At the rev-vdW-DF2 level, the dissociation of adsorbed CH2CHC(O)CHCHCCH into adsorbed CHCHC(O)CHCHCCH and H on Mo(110) (remark: not checked against measurements) shows a surface reaction energy ΔE, each adsorbate in its own cell of -0.63 eV.
According to rev-vdW-DF2//r2SCAN+rVV10, the reaction O-H* + HfCl4 → O-HfCl3* + HCl at a full inhibitor layer of trimethoxy(propyl)silane (bound by Si(nPr)(OMe)3 + H* → SiC5H13O2* + CH4O; 2.8 per nm²) on amorphous SiO2 with 4.1×10¹⁴ OH/cm² (slab cell with a surface area of 1.45 nm²) (remark: not checked against measurements; one patch of a glass that a learned potential made; the slab has a lower form) has a reaction energy from the separated reactants to the adsorbed products of 0.22 eV.